DFT results

According to r2SCAN+rVV10, Y4Ca5Te11 [R-3m, #166] has a computed energy gap of 1.42 eV.